free pair of neutral silicon and cobalt atoms, lowest state identified, negative values mean the cobalt end is negative | scalar-relativistic r²SCAN | dipole moment at a separation of 0.2 Å: -5.08 D | dipole moment at a separation of 0.25 Å: -2.97 D | dipole moment at a separation of 0.3 Å: -2.85 D | dipole moment at a separation of 0.35 Å: -2.69 D | dipole moment at a separation of 0.4 Å: -0.19 D | dipole moment at a separation of 0.45 Å: 1.46 D
gaseous TaI | PBE0-D3(BJ) (remark: spin-orbit coupling is treated only roughly; a ground state's spin is unsure) | permanent dipole moment: 2.16 D | HOMO eigenvalue: -5.54 eV | calculated frontier orbital energy gap: 2.83 eV | zero-point vibrational energy: 1.2 kJ/mol | standard-state entropy at 298 K: 276 J/(mol K) | harmonic frequency of the strongest IR band: 203 cm^-1
gaseous BMe2(vinyl) | PBE0-D3(BJ) | permanent dipole moment: 0.36 D | HOMO eigenvalue: -8.06 eV | calculated frontier orbital energy gap: 6.68 eV | zero-point vibrational energy: 313.4 kJ/mol | standard-state entropy at 298 K: 344 J/(mol K) | harmonic frequency of the strongest IR band: 1334 cm^-1
gaseous Ru(Si(OH)3)2(C2H5)Cp(CO) | ωB97X-D3(BJ) | total dipole moment: 2.76 D
gaseous Ga2(C3H7S)6 (C3H7S has SMILES CC(C)[S-]), from the crystal with space group P-1, 1 formula unit per primitive cell, hypothetical packing copied from the Al analogue, an ordered model of a disordered crystal | rev-vdW-DF2 | permanent dipole moment: 0.00 D | average Ga–S bond length: 2.315 Å
gaseous [AlMe2Br]2 | PBE0-D3(BJ) | permanent dipole moment: 0.00 D | HOMO eigenvalue: -7.59 eV | calculated frontier orbital energy gap: 7.09 eV | zero-point vibrational energy: 383.5 kJ/mol | standard-state entropy at 298 K: 534 J/(mol K) | harmonic frequency of the strongest IR band: 723 cm^-1
gaseous Ti(C11H19O4)2(NEt2)2 (C11H19O4 has SMILES CC(C)(C)OC(=O)C=C([O-])OC(C)(C)C), from the crystal with space group P-1, 4 formula units per primitive cell, an ordered model of a disordered crystal | rev-vdW-DF2 | permanent dipole moment: 0.68 D | average Ti–O bond length: 2.063 Å | average Ti–N bond length: 1.939 Å
gaseous MgCp(OMe) | PBE0-D3(BJ) | permanent dipole moment: 1.26 D | HOMO eigenvalue: -6.69 eV | calculated frontier orbital energy gap: 6.14 eV | zero-point vibrational energy: 327.6 kJ/mol | standard-state entropy at 298 K: 377 J/(mol K) | harmonic frequency of the strongest IR band: 1283 cm^-1
free pair of neutral germanium and hafnium atoms, lowest state identified, negative values mean the hafnium end is negative | scalar-relativistic r²SCAN | dipole moment at a separation of 0.8 Å: 4.85 D | dipole moment at a separation of 0.9 Å: 4.71 D | dipole moment at a separation of 1 Å: 4.63 D | dipole moment at a separation of 1.1 Å: 2.13 D | dipole moment at a separation of 1.2 Å: 2.25 D | dipole moment at a separation of 1.3 Å: 2.28 D
gaseous nPr, name: propyl radical | ωB97M-V without VV10//ωB97X-D3(BJ) | permanent dipole moment: 0.35 D
gaseous GeMe2I2, name: diiododimethylgermane | ωB97M-V without VV10//ωB97X-D3(BJ) | permanent dipole moment: 2.66 D
gaseous [Mo(NMe2)4]2 | PBE0-D3(BJ) | permanent dipole moment: 0.21 D | HOMO eigenvalue: -3.97 eV | calculated frontier orbital energy gap: 3.59 eV | zero-point vibrational energy: 1717.3 kJ/mol | standard-state entropy at 298 K: 1011 J/(mol K) | harmonic frequency of the strongest IR band: 2970 cm^-1
gaseous RhH(OH)Cl(PF3) | ωB97X-D3(BJ) (remark: a species has a lower, rearranged form) | total dipole moment: 2.79 D
gaseous Si(OMe)3(SMe) | PBE0-D3(BJ) | permanent dipole moment: 0.83 D | HOMO eigenvalue: -6.90 eV | calculated frontier orbital energy gap: 6.73 eV | zero-point vibrational energy: 442.7 kJ/mol | standard-state entropy at 298 K: 500 J/(mol K) | harmonic frequency of the strongest IR band: 1144 cm^-1
gaseous ReO2Br, name: bromodioxorhenium | ωB97M-V without VV10//ωB97X-D3(BJ) | permanent dipole moment: 2.40 D
gaseous Ru(C9H11O)(C5H5) (C9H11O has SMILES CCCC([O-])=C1C=CC=C1), from the crystal with space group P212121, 4 formula units per primitive cell, hypothetical packing copied from the Fe analogue | rev-vdW-DF2 | permanent dipole moment: 3.38 D | average Ru–C bond length: 2.184 Å
free pair of neutral technetium and antimony atoms, lowest state identified, negative values mean the antimony end is negative | scalar-relativistic r²SCAN | dipole moment at a separation of 0.35 Å: -1.24 D | dipole moment at a separation of 0.4 Å: -2.76 D | dipole moment at a separation of 0.45 Å: -2.74 D | dipole moment at a separation of 0.5 Å: -3.85 D | dipole moment at a separation of 0.6 Å: -0.57 D | dipole moment at a separation of 0.7 Å: 1.91 D
gaseous BHMe2, name: dimethylborane | ωB97M-V without VV10//ωB97X-D3(BJ) | permanent dipole moment: 0.42 D
gaseous WBr4S, the monomer of W2Br8S2, from the crystal with space group P21/c, 2 formula units per primitive cell | rev-vdW-DF2 | permanent dipole moment: 0.67 D | lowest harmonic vibrational wavenumber: 34 cm^-1
gaseous VO(OH)3 | PBE0-D3(BJ) | permanent dipole moment: 1.60 D | HOMO eigenvalue: -9.21 eV | calculated frontier orbital energy gap: 6.94 eV | zero-point vibrational energy: 116.8 kJ/mol | standard-state entropy at 298 K: 327 J/(mol K) | harmonic frequency of the strongest IR band: 3908 cm^-1
gaseous Mo(NtBu)F2, name: (tert-butylimido)difluoromolybdenum | ωB97M-V without VV10//ωB97X-D3(BJ) | permanent dipole moment: 3.59 D
gaseous Sn(allyl)2, name: bis(allyl)tin | ωB97M-V without VV10//ωB97X-D3(BJ) | permanent dipole moment: 0.62 D
gaseous B(CH2SiMe3)Cl2 | PBE0-D3(BJ) | permanent dipole moment: 2.26 D | HOMO eigenvalue: -8.43 eV | calculated frontier orbital energy gap: 7.38 eV | zero-point vibrational energy: 381.1 kJ/mol | standard-state entropy at 298 K: 457 J/(mol K) | harmonic frequency of the strongest IR band: 1158 cm^-1
gaseous RhCl2(OH), name: dichloro(hydroxo)rhodium | ωB97M-V without VV10//ωB97X-D3(BJ) (remark: a ground state's spin is unsure) | permanent dipole moment: 1.77 D